compound, symmetry, theory, result
Sc2Pt9Bi, #123, r2SCAN, Sc 3d PDOS per atom integrated over occupied states 1.8; occupied Sc 3d band centre relative to E_F -3.31 eV; Pt 5d PDOS per atom integrated over occupied states 9.0; occupied Pt 5d band centre relative to E_F -3.40 eV; Bi 6s PDOS per atom integrated over occupied states 1.8; occupied Bi 6s band centre relative to E_F -11.58 eV
SrRhSbO6, #149, HSE06, calculated minimum vertical gap between the valence and conduction bands 1.47 eV
Rb3CuHg2Cl8, P-3m1, r²SCAN+rVV10, shortest Hg–Cl bond length 2.40 Å; shortest Cu–Cl bond length 2.47 Å; shortest Rb–Cl bond length 3.10 Å
Ta2BS, #194, r2SCAN, 450 nm reflectance 40 %; 550 nm reflectance 44 %; 633 nm reflectance 51 %; 650 nm reflectance 53 %
ZrNb2Sb, #63, r2SCAN, absorption cross section per unit volume of a small sphere in water from 400 to 700 nm 13 μm²/μm³; absorption cross section per unit volume of a small sphere in water from 700 to 1350 nm 4.8 μm²/μm³
Li2Cr3NbO8, #186, r²SCAN+U, electron effective mass for density of states calculations 10 m0; effective DOS N_c (T = 300 K) 7.9e+20 cm^-3; gap to the next-higher conduction band in the same spin channel 0.00 eV; hole eff. mass 14 m0; m_h* (DOS) 17 m0; VB effective density of states at 300 K 1.8e+21 cm^-3
Hf3VFe8, #160, r2SCAN, "plasma frequency ω_p 3.28 eV; v_F,rms 2.97 ×10⁵ m/s; ρλ 16.0 ×10⁻¹⁶ Ω m²; smallest principal plasma frequency 3.10 eV; largest principal plasma frequency 3.36 eV; best-axis ρλ 14.6 ×10⁻¹⁶ Ω m²"
Ag2CuSnSe4, #82, r²SCAN+rVV10, DOS at E_F with SOC 0.60 per eV per atom